## pristine Ru(0001), surface Ru atom (bonded to H and 9 Ru, and to Si of the adsorbate; 0.1 Å above the adsorbate-free surface's top heavy atom) beside reacted SiH(NMe2)3 (split into C6H18N3Si (on Ru) and H (on Ru)), θ = 0.99 nm⁻²
PBEsol ΔSCF on r2SCAN+rVV10 geometries results
remark: its lab check passed, but had no case like this; other products may be lower
BE(Ru 3d5/2) relative to the Fermi edge with single-line experimental calibration: 279.66 eV
Ru 3d5/2 chemical shift referenced to the substrate's own Ru 3d5/2 line: -0.33 eV